Calculated properties

transition-state theory on rev-vdW-DF2//r²SCAN+rVV10 gives the reaction Sn-O-H* + Hf(NMe2)4 → Sn-O-Hf(NMe2)3* + HNMe2 (next cycle's ligand exchange; following O-H* + SnCl4 → O-SnCl3* + HCl and then O-SnCl3* + H2O → O-SnCl2(OH)* + HCl and then O-SnCl2(OH)* + H2O → O-SnCl(OH)2* + HCl and then O-SnCl(OH)2* + H2O → O-Sn(OH)3* + HCl; the grafted Sn is bonded to one O and one OH of the surface) on hydroxylated (101) surface of α-cristobalite SiO2, 4.9 OH nm⁻², all single silanols (cell cross-section 1.63 nm² parallel to the surface) (remark: r2SCAN+rVV10 missed its lab check on barriers; a lower path may exist; other bonds change too; the products lie above the transition state) a log k (base 10, s⁻¹) referenced to the adsorbed state, T = 100 °C of 10.2, a log k (base 10, s⁻¹) referenced to the adsorbed state, T = 200 °C of 10.8, a log k (base 10, s⁻¹) referenced to the adsorbed state, T = 300 °C of 11.1 and a log k (base 10, s⁻¹) referenced to the adsorbed state, T = 400 °C of 11.4.
transition-state theory on RPBE//r²SCAN+rVV10 gives the reaction H* + H* → H2(g) (recombinative desorption) at neighbouring atoms of two dimers in one row (Si-H and Si-H) on otherwise clean Si(001)-2×1, strained by +1.5% in its plane (2.44 nm² cell) (remark: r2SCAN+rVV10 missed its lab check on barriers; a bare dimer is flat rather than buckled in some state; on this stretched face a flat dimer may be lower) a lg(k/s⁻¹) at 400 °C of -1.2, a lg(k/s⁻¹) at 600 °C of 2.3, a lg(k/s⁻¹) at 800 °C of 4.5 and a lg(k/s⁻¹) at 1000 °C of 6.0.
transition-state theory on RPBE//r²SCAN+rVV10 predicts that the reaction CH3* + H* → CH4(g) (recombinative desorption) at two neighbouring rebonded atoms at a step's foot (Si-CH3 and Ge-H) on otherwise Cl-terminated Si(001)-(2×1) with rebonded SB steps (cell cross-section 4.73 nm² parallel to the surface) (remark: r2SCAN+rVV10 missed its lab check on barriers) has a lg(k/s⁻¹) at 400 °C of -4.4, a lg(k/s⁻¹) at 600 °C of -0.3, a lg(k/s⁻¹) at 800 °C of 2.3 and a lg(k/s⁻¹) at 1000 °C of 4.1.